Simulation summary

According to r2SCAN+rVV10 with HSE06 band edges, Pnma Ni2Si (001) on P6322 CaTa4O11 (11-20) (remark: this method failed a lab check: a barrier's change between two metals on one substrate) has an n-SBH of 0.877 eV and a p-SBH of 4.08 eV.
At the r2SCAN+rVV10 level, R-3m CuInO2 (01-12) on top of Fm-3m GeTe (110) shows a work of separation W_sep of 0.782 J m⁻², a minimum interfacial distance of 2.06 Å and an interface dipole potential step ΔV of -0.141 eV.